## a regular Si-Si bond near the interface of SiO2 on Si(001), 0.2 Å into the amorphous SiO2 from interface 2, total charge 0, reaction: Si-Si + H2O → Si-OH + H-Si
RPBE results
remark: one path at one site in one model; the bonds that change differ from those named; an end point may not be fully relaxed; not checked against measurements
E_TS − E_IS: 2.36 eV
back-reaction barrier, E_b,rev: 1.68 eV
reaction energy: 0.68 eV

## the reaction C2H5* → C2H4* + H* on Si-terminated NbSi2(10-12)
RPBE//rev-vdW-DF2 results
remark: the barrier may be too low, as DFT didn't follow the whole path
activation barrier relative to the adsorbed reactant: 1.68 eV

## amorphous In-Ga-Zn-O (In:Ga:Zn = 5:1:6), In atom (neighbours O at 2.13, 2.18, 2.19, 2.21 and 2.34 Å; H at 2.01 Å; nearest metal Zn at 3.12 Å; 2.01 Å from the defect) at an O vacancy holding two H (charge 0; as two H on metals; the missing O was bonded to 3 In; nearest metals In at 2.0 Å, In at 2.4 Å, In at 2.5 Å, In at 2.6 Å and In at 3.1 Å)
LAK ΔSCF on r2SCAN geometries results
remark: not checked against measurements; a learned potential made the glass; includes a lasting rearrangement of the glass
indium 3d core-level binding energy minus its mean value in the film without defects: -0.17 eV

## amorphous In-Ga-Zn oxide (In:Ga:Zn = 4:2:3), Zn atom (bonded to 5 O; 3.65 Å from the defect) at interstitial H (charge -1; as H on metal; nearest metals In at 1.8 Å, Zn at 1.8 Å, Ga at 2.8 Å, In at 2.9 Å and Zn at 3.0 Å)
r2SCAN results
remark: such values missed their lab check; a learned potential made the glass; usually not the lowest form at this charge
C_Q (e²qQ/h) of ⁶⁷Zn: -23.8 MHz
EFG asymmetry parameter η: 0.79

## hydroxylated (101) face of α-cristobalite SiO2 with 4.9 OH nm⁻² present as single silanols, band of the Si-O stretch of OH bonded to Si (mixed with the bend of OH bonded to Si; motion of the slab's own bonds; 5 modes per cell) at the reacting site before the step O-H* + HfBr4 → O-HfBr3* + HBr, simulation cell of 1.6 nm²
rev-vdW-DF2 results
mean length of the bonds involved in the stretch: 1.645 Å

## HCl + Al(OH)2(SbH2)(H2O) reaction yielding AlCl(OH)2(H2O) + SbH3 in water, solutes in molecular (undissociated) form, 1 M in pure water, implicit solvation only
PBE0-D3(BJ)/SMD//B3LYP-D4 results
remark: checked against only a few measurements
reaction free energy at 25 °C: -113.9 kJ/mol

## gas-phase reaction TiCp2Me2 + H2O → TiCpMe2(OH) + CpH
r2SCAN-D4//PBE0-D3(BJ) results
remark: not checked against measurements; the barrier from the reactants' complex may be much higher
ΔH^‡ at 298 K for one step, referenced to isolated reactants: 74.7 kJ/mol

## w-Al0.75Sc0.25N with 4.17% P on the anion sublattice, 0 GPa, Al36Sc12P2N46 quasirandom supercell, single configuration
r2SCAN results
remark: the same calculation in r2SCAN+rVV10 missed its lab check
high-frequency dielectric constant perpendicular to the c axis: 5.01
electronic contribution-only relative permittivity ε_∞,33, 3 ∥ c: 5.26